Simulation summary

| formula | case | theory | remark | energy of the heaped or upright form relative to the flat-lying form [eV] |
|---|---|---|---|---|
| a 2-atom Sb cluster on monolayer 1T-HfS2 | unreacted with the surface | HSE06+D3(BJ)//r2SCAN+rVV10 | the same calculation in r2SCAN+rVV10 missed its lab check | 0.16 |